First-principles data

pristine Ni(111), ordered monolayer of the carboxylic acid C12H24O2 (R-COOH → RCOO* + ½ H2, R = undecyl), areal density 4.81 nm⁻², 1-molecule supercell by BEEF-vdW on rev-vdW-DF2 geometries (remark: not checked against measurements; uncertain by about 0.2 μB) => Δμ_spin of the ferromagnetic slab (coated − uncoated) 0.2 μB per molecule